melt-quenched amorphous InGaZnO4 (quench rate 270 K/ps), O atom (neighbours Ga at 1.78 Å (which has 3 O), Ga at 1.90 Å (4 O), In at 2.26 Å (5 O); 2.83 Å from the defect) at an O vacancy (charge +2; the missing O was bonded to 1 In, 1 Ga and 2 Zn; nearest metals In at 2.2 Å, Ga at 2.4 Å, Zn at 2.4 Å, Zn at 2.5 Å and In at 3.6 Å), spectrum broadened by 1 eV, photon energies calibrated using the experimental ZnO peak / LAK with a full core hole on r²SCAN geometries (remark: not checked against measurements; a learned potential made the glass) / O K-edge absorption cross section at the 1st of 4 peaks 0.39 Mb / absolute height of the 2nd of 4 peaks in the oxygen K-edge absorption spectrum 0.84 Mb / photoabsorption cross-section σ at the 3rd of 4 O K-edge peaks 0.99 Mb / maximum cross-section of the 4th of 4 peaks in the O K-edge absorption spectrum 0.43 Mb